Computed values

a free-standing (01-12) film of 5 cation layers cut from α (corundum, R-3c) Al2O3 (indexed on a 4.8 × 4.8 × 13.0 Å cell, bare) was studied in r2SCAN+rVV10 (remark: this method missed its lab check), where its percent change in the distance between cation planes 1 and 2 with respect to the bulk (counting from the side with the higher vacuum level) equals -8.9 %, its percent change in the distance between cation planes 2 and 3 with respect to the bulk (counting from the side with the higher vacuum level) equals 1.7 %, its percent change in the distance between cation planes 3 and 4 with respect to the bulk (counting from the side with the higher vacuum level) equals 2.3 % and its percent change in the distance between cation planes 4 and 5 with respect to the bulk (counting from the side with the higher vacuum level) equals -9.4 %.
Within r2SCAN + SOC, In2IrSr (space group Cmcm) (r²SCAN meta-GGA geometry, axes labelled b, c, a from longest to shortest) is found to have a G/A (ballistic) across (111) of 0.458 ×10¹⁵ S/m².
Within HISS, the Hf-vacancy pair (Hf_{In}–V_{O}) in ZnGaInO4 (space group P2/m) (cation-ordered model, In site with 6 nearest-neighbour O averaging 2.19 Å, O site with 1 Ga and 3 In nearest neighbours averaging 2.15 Å, net spin moment 0 μB for charge +3 and 1 μB for charge +2) (remark: one charge is never the lowest (negative U); the pair isn't bound at some charges; from an extrapolated curve; such barriers missed their lab check, and real ones can be far lower) is found to have a classical electron-capture energy barrier from the crossing of the configuration-coordinate curves, initial charge +3 of 0.05 eV, a Marcus barrier for conduction-band electron capture by the +3 charge state of 0.06 eV and a Marcus activation energy for hole capture by the defect in charge state +2 of 1.16 eV.
Within PBE0-D3(BJ)/SMD//B3LYP-D4 with 12 explicit outer waters, ligand substitution in aqueous medium ([NbO(OH)3(H2O)2] + C2H4O2 ⇄ [NbO(C2H3O2)(OH)2(H2O)] + 2 H2O) (ligand, in any protonation state: acetate) (remark: not checked against measurements, and ωB97M-V/SMD's mean absolute error on binding constants is 1.8 log units) is found to have a logarithmic equilibrium constant log K at 25 °C of 1.5.